According to LDA, a sheet of AsSSbTe2 [R3m] (1 monolayer) has an IP of 5.12 eV.

At the PBEsol+D3 level, the (001) surface plane of ordered Ge0.5Si0.5O2 [P21/c] (d_slab = 7.0 Å) shows an IP of 7.07 eV.

At the PBE+D3(BJ) level, the (010) surface of BaSeS [Cc] (9.6 Å film) shows an IP of 4.40 eV.

At the PW91 level, the (11-20) surface plane of AlAsGaN [R3m] (d_slab = 5.3 Å) shows an IP of 4.87 eV.